Si, B–Cr complex (B_Si–Cr_i), charge +1, spin 2, about Cs symmetry, nucleus: Si with 4 Si at 2.35 to 2.46 Å and 1 Cr at 2.47 Å, 2.47 Å from the atom with the most spin, mean of 2 alike
functional: r2SCAN on HSE06 geometries
atomic spin population (Voronoi partitioning): 0.077 electrons